Calculated properties

DFT-HSE06 predicts that an O vacancy with 2 N in place of 2 O beside it near the interface of amorphous HfO$_2$ on amorphous InGaZn$_4$O$_7$ (in the amorphous HfO$_2$, 0.2 Å away from interface 1) (remark: one site in one model; the glass itself may hold the carrier; the defect moves or rebonds away from this site; this method missed its lab check) has a Fermi level above the amorphous InGaZn$_4$O$_7$ VBM at which charge states +4 and +1 have equal formation energy of 2.43 eV.
DFT-HSE06 gives an O vacancy near the interface of amorphous Al2O3 on amorphous InGaZn4O7 (6.7 Å into the amorphous InGaZn4O7 from interface 2, at a site bonded to 1 Ga + 1 In + 1 Zn) (remark: one site in one model; the glass itself may hold the carrier; not converged with the cell's size; a lower structure may be missing; this method missed its lab check) a Fermi level above the amorphous InGaZn$_4$O$_7$ VBM at which charge states +2 and 0 have equal formation energy of 1.83 eV, a conduction band minimum of amorphous InGaZn$_4$O$_7$ minus the (+2/0) charge transition level of 0.65 eV, a Fermi level above the amorphous Al$_2$O$_3$ VBM at which charge states +2 and 0 have equal formation energy of 2.12 eV and a conduction band minimum of amorphous Al$_2$O$_3$ minus the (+2/0) charge transition level of 3.32 eV.